Calculated properties

α-cristobalite SiO2(101) with 4.9 single silanols per nm², band of the bend of OH bonded to Hf and Si (mixed with the Si-O stretch of OH bonded to Si; bend of OH bonded to Si; 2 modes per cell) at the reacting site before the step Hf-O-H* + Zr(NMe2)4 → Hf-O-Zr(NMe2)3* + HNMe2 (earlier: HfCl4 binds at O-H and loses Cl as HCl, then H2O replaces the grafted group's Cl with OH, releasing HCl (three times)), 1.6 nm² cell / PBEsol (remark: not checked against measurements) / surface-normal component of the infrared intensity per cell 210 km/mol
β-Si3N4(0001) surface terminated with 6.0 NH2 and 6.0 NH per nm², band of the antisymmetric C-H stretch of CH3 bonded to N (the higher in wavenumber of 2 such; 2 modes per cell) at the reacting site before the step N-Hf(NH2)(NMe2)2* + NH3 → N-Hf(NH2)2(NMe2)* + HNMe2 (earlier: Hf(NMe2)4 binds at N-H and loses NMe2 as HNMe2, then NH3 replaces the grafted group's NMe2 with NH2, releasing HNMe2), 1.5 nm² cell / PBEsol (remark: not checked against measurements; rough, from few k-points) / I_IR per cell (in-plane, x + y) 33 km/mol
Si(110) covered with hydrogen except at the reacting site, band of the symmetric C-H stretch of CH3 bonded to Si (one mode per cell) at the reacting site before the step SiH2CH3* → SiH* + CH4(g) (at two bonded surface atoms (Si-SiH2CH3 and Si-H)), 1.3 nm² cell / rev-vdW-DF2 (remark: not checked against measurements) / surface-normal component of the infrared intensity per cell 2.6 km/mol
amorphous InGaZnO4 surface model (OH coverage = 6.9 nm⁻²), band of the bend of CH bonded to two C and O (mixed with the umbrella of CH3 bonded to C; 2 modes per cell) at the reacting site before the step O-AlMe(OiPr)* + H2O → O-Al(OH)(OiPr)* + CH4 (earlier: AlMe2(OiPr) monomer binds at O-H and loses Me as CH4), 1.2 nm² cell / rev-vdW-DF2 (remark: not checked against measurements; one small patch, and a learned potential made the glass) / surface-normal component of the infrared intensity per cell 0.6 km/mol